Computed values

According to r2SCAN's bands fitted to HSE06's (with spin-orbit coupling), sulvanite Cu3NbS4 (temperature: 600, bands: hse06, carriers: electrons, doping: 21) has a bandgap of the input band structure (HSE06 with SOC) of 2.59 eV.